Within PBEsol on r2SCAN geometries, Si on W's site at the top of the slip by 1/2[11-1] on (112) in W (space group Im-3m) (remark: not checked against measurements) is found to have a segregation energy (on the site nearest the fault plane, negative if bound) of -1.114 eV.
Within PBEsol on r2SCAN geometries, Mg on Mo's site at the top of the slip by 1/2[1-11] on (110) in Mo (space group Im-3m) (remark: not checked against measurements) is found to have a segregation energy (on the site nearest the fault plane, negative if bound) of -0.343 eV.
Within r2SCAN (VASP), Bi on Al's site at the coherent twin boundary on (111) in aluminum (space group Fm-3m) (remark: not checked against measurements) is found to have a segregation energy (on the site nearest the fault plane, negative if bound) of -0.139 eV.
Within PBEsol on rescaled r2SCAN geometries (VASP), Tl on B's site at the coherent twin boundary on (111) in BAs (space group F-43m) (a rotation twin, charge 0) (remark: not checked against measurements) is found to have a segregation energy (on the site nearest the fault plane, negative if bound) of -0.181 eV.
O substituting for one Ni atom at a depth of 1.4 Å in Al-terminated NiAl(100) (O shifts off the site during geometry optimization) was studied in RPBE on rescaled rev-vdW-DF2 geometries (remark: the same calculation in rev-vdW-DF2 missed its lab check on pure metals), where its segregation energy (from the like site 4.3 Å deep, negative if this site is favored) equals -2.24 eV.
O in an interstitial site at the intrinsic (111) stacking fault in silver (Ag) (space group No. 225) was studied in r2SCAN (VASP) (remark: not checked against measurements), where its segregation energy (on the lowest site in the fault, negative if bound) equals -0.180 eV.
Within r2SCAN, Zr on Ru's site at the antiphase boundary on (110) in RuAl (space group Pm-3m) (with a shift of 1/2[1-11], after sliding sideways from the ideal structure) (remark: not checked against measurements) is found to have a segregation energy (on the site nearest the fault plane, negative if bound) of 0.122 eV and a segregation energy (on the lowest site near the fault, negative if bound) of -0.024 eV.
Bi substituting for Cu at an intrinsic stacking fault (ISF) on (111) in copper (Cu) (space group No. 225) was studied in r2SCAN (remark: not checked against measurements), where its segregation energy (on the site nearest the fault plane, negative if bound) equals -0.131 eV.
Ag on Pt's site at the coherent twin boundary on (111) in Pt (space group Fm-3m) was studied in RPBE on r2SCAN geometries (remark: not checked against measurements), where its segregation energy (on the site nearest the fault plane, negative if bound) equals -0.023 eV and its segregation energy (on the lowest site near the fault, negative if bound) equals -0.041 eV.
Within PBEsol on rescaled r2SCAN geometries (VASP), Ti on Ge's site at the extrinsic stacking fault on (111) in Ge (space group Fd-3m) (charge 0) (remark: not checked against measurements) is found to have a segregation energy (on the site nearest the fault plane, negative if bound) of -0.085 eV and a segregation energy (on the lowest site near the fault, negative if bound) of -0.137 eV.
Within PBEsol on rescaled r2SCAN geometries (VASP), Se_Sb at the (110) APB in gallium antimonide (GaSb) (space group No. 216) (charge state +1) (remark: not checked against measurements) is found to have a segregation energy (on the site nearest the fault plane, negative if bound) of 0.289 eV and a segregation energy (on the lowest site near the fault, negative if bound) of -0.031 eV.
Within PBEsol on r2SCAN geometries, Sb substituting for Re at the I2 intrinsic stacking fault on (0001) in rhenium (Re) (space group No. 194) (remark: not checked against measurements; the reference site may not be converged) is found to have a segregation energy (on the site nearest the fault plane, negative if bound) of 0.026 eV and a segregation energy (on the lowest site near the fault, negative if bound) of -0.089 eV.
Within HSE06 on r2SCAN geometries, Hg on Zn's site at the intrinsic stacking fault on (111) in ZnTe (space group F-43m) (charge 0) (remark: not checked against measurements) is found to have a segregation energy (on the site nearest the fault plane, negative if bound) of -0.010 eV.
Within PBEsol on r2SCAN geometries, Ag on Ru's site at the top of the slip by 1/3[-12-10] on (10-10) in Ru (space group P63/mmc) (remark: not checked against measurements; the reference site may not be converged) is found to have a segregation energy (on the site nearest the fault plane, negative if bound) of -0.563 eV.
the B_Si defect 0.6 Å beneath the Ni-terminated (100) surface of δ-Ni2Si (crystal axes b, a, c in order of increasing length) was studied in RPBE on rescaled rev-vdW-DF2 geometries (remark: the same calculation in rev-vdW-DF2 missed its lab check on pure metals), where its segregation energy (from the like site 3.5 Å deep, negative if this site is favored) equals 0.28 eV.
Within r2SCAN (VASP), Ar interstitial at the (111) coherent twin boundary in silicon (Si) (space group No. 227) (charge state 0) (remark: not checked against measurements) is found to have a segregation energy (on the lowest site in the fault, negative if bound) of -1.736 eV.
Within r2SCAN (VASP), Zr_Ga at the (110) APB in gallium arsenide (GaAs) (space group No. 216) (with an in-plane translation away from the ideal structure, q = +1) (remark: not checked against measurements) is found to have a segregation energy (on the site nearest the fault plane, negative if bound) of 0.564 eV and a segregation energy (on the lowest site near the fault, negative if bound) of -0.074 eV.
Within BEEF-vdW on rescaled rev-vdW-DF2 geometries, As substituting for one Ir atom at a depth of 0.8 Å in Si-terminated IrSi(011) (lattice parameters b < a < c, As moves off the lattice site on relaxation) (remark: the same calculation in rev-vdW-DF2 missed its lab check on pure metals; metastable, as the impurity lies lower away from the site; reference state: a whole plane shifted sideways, so it may depend on the slab's size) is found to have a segregation energy (from the like site 3.5 Å deep, negative if this site is favored) of -1.33 eV.
Ga replacing Ti at a stacking fault with (001) fault plane in titanium disilicide (TiSi2) (space group No. 70) (fault vector 1/4[110], cell axes ordered b < a < c) was studied in PBEsol on r2SCAN geometries (remark: not checked against measurements), where its segregation energy (on the site nearest the fault plane, negative if bound) equals -0.285 eV.
Ge_P at the (110) APB in indium phosphide (InP) (space group No. 216) (with an in-plane translation away from the ideal structure, q = -1) was studied in HSE06 on r2SCAN geometries (remark: not checked against measurements; the reference site may not be converged), where its segregation energy (on the site nearest the fault plane, negative if bound) equals -0.422 eV.
Within PBEsol on r2SCAN geometries, Zn substituting for Ga at an extrinsic stacking fault (ESF) on (0001) in gallium nitride (GaN) (space group No. 186) (charge state -1) (remark: not checked against measurements) is found to have a segregation energy (on the site nearest the fault plane, negative if bound, from the side of the polar fault on which the guest's energy is lower) of 0.171 eV and a segregation energy (on the lowest site near the fault, negative if bound, from the side of the polar fault on which the guest's energy is lower) of 0.010 eV.
Within HSE06 on r2SCAN geometries (VASP), the Sb vacancy at the intrinsic stacking fault on (111) in InSb (space group F-43m) (charge +1) (remark: not checked against measurements; the reference site may not be converged; uncertain by about 0.005 eV from the potential step across the fault) is found to have a segregation energy (on the site nearest the fault plane, negative if bound, from the side of the polar fault on which the guest's energy is lower) of -0.051 eV.
Ca_Al at the (110) APB in aluminum arsenide (AlAs) (space group No. 216) (with an in-plane translation away from the ideal structure, q = -1) was studied in PBEsol on r2SCAN geometries (remark: not checked against measurements; the reference site may not be converged), where its segregation energy (on the site nearest the fault plane, negative if bound) equals -0.178 eV and its segregation energy (on the lowest site near the fault, negative if bound) equals -0.265 eV.
Ag substituting for Rh at an intrinsic stacking fault (ISF) on (111) in rhodium metal (Rh) (space group No. 225) was studied in PBEsol on r2SCAN geometries (remark: not checked against measurements), where its segregation energy (on the site nearest the fault plane, negative if bound) equals -0.097 eV.